{"formula": "amorphous Al2O3 with 7.2×10¹⁴ OH/cm²", "case": "reaction O-H* + Ru(EtCp)2 → O-Ru(EtCp)* + EtCpH (Ru(EtCp)2 = bis(ethylcyclopentadienyl)ruthenium) at a full inhibitor layer of acetylacetone (enol) (bound by Hacac + OH* → C5H7O2* + H2O; 3.6 per nm²), less one molecule per cell,, 1.11 nm² of surface per supercell", "xc": "optB88-vdW//r2SCAN+rVV10", "remark": "not checked against measurements; an unconfirmed saddle; one patch of a glass that a learned potential made; the slab has a lower form", "saddle-point energy relative to the isolated reactants [eV]": 1.78, "surface reaction barrier starting from the adsorbed state [eV]": 2.72, "change in transition-state energy on inhibition, inhibited minus uninhibited, most favourable site on each surface [eV]": 1.24}
{"formula": "amorphous SiO2 with 4.1×10¹⁴ OH/cm²", "case": "reaction O-H* + Ru(dmpd)2 → O-Ru(dmpd)* + Hdmpd (Ru(dmpd)2 = bis(2,4-dimethylpentadienyl)ruthenium) at a full inhibitor layer of bis(dimethylamino)dimethylsilane (bound by SiMe2(NMe2)2 + H* → SiC4H12N* + C2H7N; 2.1 per nm²), less one molecule per cell,, 1.45 nm² of surface per supercell", "xc": "HSE06-D3(BJ)//r2SCAN+rVV10", "remark": "not checked against measurements; one patch of a glass that a learned potential made; the reference layer relaxed to a lower form; the slab has a lower form", "saddle-point energy relative to the isolated reactants [eV]": 0.59, "surface reaction barrier starting from the adsorbed state [eV]": 1.45, "change in transition-state energy on inhibition, inhibited minus uninhibited, most favourable site on each surface [eV]": 0.41, "reaction energy with the products still adsorbed, referenced to the separated reactants [eV]": -0.30, "ΔE_r for non-interacting reactants going to non-interacting products [eV]": 0.96}